First-principles data

- platinum (111) surface, bare before adsorption, with 5.0 × 10¹⁴ Cl atoms/cm² adsorbed, reaction Cl(g) → Cl(surface), cell area 0.80 nm²: RPBE//r2SCAN+rVV10 (remark: r2SCAN+rVV10 missed its lab check; r2SCAN+rVV10's magnetism here may be an artefact) integral reaction energy at this coverage, averaged from zero coverage -2.15 eV
- hydroxylated monoclinic-phase HfO$_{2}$($\bar{1}$11) with 2.3 terminal OH/nm² and 2.3 bridging OH/nm², after adsorbing 3.1 HF/nm², reaction HF(g) → HF(surface, split or whole), cell area 1.31 nm²: rev-vdW-DF2//r2SCAN+rVV10 (remark: not checked against measurements) integral reaction energy at this coverage, averaged from zero coverage -1.64 eV, mean differential reaction energy over the coverage step from 1.5 per nm² to this coverage -1.58 eV